Calculated properties

| compound | system | functional | remark | O 1s binding energy shift in the initial-state approximation, relative to the O mean in the pristine film [eV] | initial-state chemical shift of the O 1s XPS binding energy from the same atom's defect-free value [eV] |
|---|---|---|---|---|---|
| amorphous In-Zn oxide (In:Zn = 5:1) | O atom (bonded to 4 In; 2.96 Å from the defect) at an O vacancy (charge 0; the missing O was bonded to 3 In and 1 Zn; nearest metals In at 2.0 Å, In at 2.2 Å, In at 2.5 Å, Zn at 3.3 Å and In at 3.5 Å) | DFT-r2SCAN | not checked against measurements; a learned potential made the glass; it may ionize in a larger cell; with the core hole its sign may differ | -0.08 | 0.12 |
| InGaZnO4 (amorphous) | O atom (bonded to 2 In and 1 Ga; 2.73 Å from the defect) at an O vacancy holding one H (charge -1; as H on metal; the missing O was bonded to 3 In and 1 Zn; nearest metals In at 2.1 Å, In at 2.1 Å, In at 2.4 Å, Zn at 2.4 Å and Zn at 3.0 Å) | DFT-r2SCAN | not checked against measurements; a learned potential made the glass; it may ionize in a larger cell; metals trap two of the electrons, and in HSE06 such forms are almost never as stable as charge +1; without the cell's charged background, about 0.2 eV higher per unit of positive charge; with the core hole its sign may differ | -0.39 | -0.21 |